Simulation summary

Formula & Case & Theory & Remark & Charge state of lowest formation energy for E$_{F}$ from E$_{v}$ to E$_{c}$ of 4H-SiC [e] \\
\hline
Ge on Si's site near the interface of SiO2 on the polar faces of 4H-SiC & 1.1 Å into the amorphous SiO2 from interface 2, the C face, (000-1), of 4H-SiC against SiO2, at a site bonded to 1 C + 3 O & r²SCAN & one site in one model; shallow levels aren't counted & 0.00 \\